Calculated properties

SevenNet-0 (machine-learned potential) predicts that Sc₆Ru₅Ge (scandium ruthenium germanide) (Immm) has a bulk modulus B of 140 GPa.
HISS gives a neutral Hf vacancy in HfZr2TiN4 (C2/m) (32-atom cell) a DOS within ~0.4 eV of EF of 0.195 states/eV per atom.